1. interstitial O near the interface of orthorhombic HfO2(100) on amorphous SiO2, 0.1 Å into the orthorhombic HfO2 from interface 1, bonded to 1 Hf + 1 O at charge +1, bonded to 1 Hf + 1 Si at charge -2: HISS (remark: one site in one model; shallow levels aren't counted) most stable charge state for EF at the valence band maximum of orthorhombic HfO2 1 e, favored charge state at EF = EC of orthorhombic HfO2 -2 e